First-principles data

r2SCAN+rVV10 run on BiCsHf2Ta5 (#129) finished: weighted surface energy γ̄ (Wulff shape) = 0.34 J m-2, relative area of the most exposed facet family in the Wulff construction = 86 %, Wulff shape flatness = 11.14, particle elongation (Gibbs–Wulff construction) = 1, ECS sphericity = 0.42
r2SCAN+rVV10 run on CsNb16Se8Si4Te8 (#83) finished: weighted surface energy γ̄ (Wulff shape) = 0.24 J m-2, relative area of the most exposed facet family in the Wulff construction = 56 %, Wulff shape flatness = 1, particle elongation (Gibbs–Wulff construction) = 7.73, ECS sphericity = 0.64, E_form (5 nm NP) = -0.821 eV/atom
PBEsol run on AcNbO4 (#13) finished: weighted surface energy γ̄ (Wulff shape) = 0.69 J m-2, relative area of the most exposed facet family in the Wulff construction = 42 %, Wulff shape flatness = 1.08, particle elongation (Gibbs–Wulff construction) = 1.56, ECS sphericity = 0.87, E_form (5 nm NP) = -3.097 eV/atom
r2SCAN run on TlSr2OsMo2O12 (C2/c) finished: weighted surface energy γ̄ (Wulff shape) = 0.24 J m-2, relative area of the most exposed facet family in the Wulff construction = 62 %, Wulff shape flatness = 3.64, particle elongation (Gibbs–Wulff construction) = 1.03, ECS sphericity = 0.71, E_form (5 nm NP) = -2.135 eV/atom
r2SCAN run on Al3CoIr2 (#123) finished: weighted surface energy γ̄ (Wulff shape) = 2.26 J m-2, Wulff shape flatness = 1.01, particle elongation (Gibbs–Wulff construction) = 1, ECS sphericity = 0.92, E_form (5 nm NP) = -0.650 eV/atom
r2SCAN run on HfO2 (hafnium dioxide) (#61) finished: weighted surface energy γ̄ (Wulff shape) = 1.37 J m-2, relative area of the most exposed facet family in the Wulff construction = 53 %, Wulff shape flatness = 1.03, particle elongation (Gibbs–Wulff construction) = 1.03, ECS sphericity = 0.91, E_form (5 nm NP) = -3.661 eV/atom
r2SCAN run on BaBi4Hf4O18Rb6 (#10) finished: weighted surface energy γ̄ (Wulff shape) = 0.30 J m-2, relative area of the most exposed facet family in the Wulff construction = 75 %, Wulff shape flatness = 6.28, particle elongation (Gibbs–Wulff construction) = 1, E_form (5 nm NP) = -2.330 eV/atom
r2SCAN run on ScGe2 (scandium digermanide) (#63), face: (0 1 0) (remark: with most of the surface rearranged) finished: weighted surface energy γ̄ (Wulff shape) = 1.04 J m-2, relative area of the most exposed facet family in the Wulff construction = 47 %, Wulff shape flatness = 1.02, particle elongation (Gibbs–Wulff construction) = 1.13, ECS sphericity = 0.94, E_form (5 nm NP) = -0.423 eV/atom
r2SCAN run on alpha-zinc diphosphide finished: weighted surface energy γ̄ (Wulff shape) = 0.77 J m-2, relative area of the most exposed facet family in the Wulff construction = 45 %, Wulff shape flatness = 1.23, particle elongation (Gibbs–Wulff construction) = 1, ECS sphericity = 0.92, E_form (5 nm NP) = -0.208 eV/atom
r2SCAN run on Ba7Ru4O15Cl2 (R-3m) finished: weighted surface energy γ̄ (Wulff shape) = 0.36 J m-2, relative area of the most exposed facet family in the Wulff construction = 67 %, Wulff shape flatness = 3.68, particle elongation (Gibbs–Wulff construction) = 1, ECS sphericity = 0.67, E_form (5 nm NP) = -2.210 eV/atom
r2SCAN run on LaO6RbThTi (#129) finished: weighted surface energy γ̄ (Wulff shape) = 0.32 J m-2, relative area of the most exposed facet family in the Wulff construction = 71 %, Wulff shape flatness = 5.71, particle elongation (Gibbs–Wulff construction) = 1, ECS sphericity = 0.58, E_form (5 nm NP) = -3.429 eV/atom
r2SCAN+rVV10 run on Co3Ge3KLa (#129) finished: weighted surface energy γ̄ (Wulff shape) = 0.33 J m-2, relative area of the most exposed facet family in the Wulff construction = 82 %, Wulff shape flatness = 8.73, particle elongation (Gibbs–Wulff construction) = 1, ECS sphericity = 0.47
r2SCAN+rVV10 run on CsGeP3SiSn (#12) finished: weighted surface energy γ̄ (Wulff shape) = 0.32 J m-2, relative area of the most exposed facet family in the Wulff construction = 38 %, Wulff shape flatness = 1.22, particle elongation (Gibbs–Wulff construction) = 2.06, ECS sphericity = 0.82, E_form (5 nm NP) = -0.225 eV/atom
r2SCAN run on C8Sn2Ti7V2 (#164), face: (0 1 7) finished: weighted surface energy γ̄ (Wulff shape) = 1.00 J m-2, relative area of the most exposed facet family in the Wulff construction = 50 %, Wulff shape flatness = 2.67, particle elongation (Gibbs–Wulff construction) = 1, ECS sphericity = 0.72, E_form (5 nm NP) = -0.661 eV/atom
r2SCAN run on KLa3Hf4Sb2Te2O24 (P-3), face: (1 0 4) finished: weighted surface energy γ̄ (Wulff shape) = 0.64 J m-2, relative area of the most exposed facet family in the Wulff construction = 57 %, Wulff shape flatness = 3.4, particle elongation (Gibbs–Wulff construction) = 1, ECS sphericity = 0.71, E_form (5 nm NP) = -2.609 eV/atom
r2SCAN run on O32Ti17 (#119) finished: weighted surface energy γ̄ (Wulff shape) = 0.76 J m-2, relative area of the most exposed facet family in the Wulff construction = 91 %, Wulff shape flatness = 1, particle elongation (Gibbs–Wulff construction) = 1.38, ECS sphericity = 0.86, E_form (5 nm NP) = -3.198 eV/atom